Computed values

We ran LDA on wurtzite AlN with Y on 25% of the cation sites (stress-free, one quasi-random Al36Y12N48 cell, single domain) (remark: the same calculation in r2SCAN+rVV10 missed its lab check) and found that its piezo coefficient d33 is 14.7 pm/V, its piezo coefficient d31 is -6.3 pm/V, its piezo coefficient d15 is -5.3 pm/V and its effective thin-film piezoelectric constant d33,f, clamped in plane, along c is 8.47 pm/V.